Simulation summary

bare TiN (100) substrate, surface Ti atom (bonded to 5 N, and to S of the adsorbate; 0.1 Å below the adsorbate-free surface's top heavy atom) beside intact adsorbed MeSH, coverage 0.86 per nm² by RPBE ΔSCF on r2SCAN+rVV10 geometries (remark: its lab check passed, but had no case like this) -> binding energy offset of the titanium 2p3/2 photoemission peak from the substrate's own peak 0.04 eV
clean C54 TiSi2(001) surface, surface Ti atom (bonded to 8 Si, and to O of the adsorbate; 0.1 Å above the adsorbate-free surface's top heavy atom) beside intact adsorbed O2, coverage 0.64 per nm² by RPBE ΔSCF on r2SCAN+rVV10 geometries (remark: its lab check passed, but had no case like this; the thin slab distorts; the surface is metastable, as it has a lower form; at best metastable, as a reacted form is lower) -> binding energy offset of the titanium 2p3/2 photoemission peak from the substrate's own peak 0.77 eV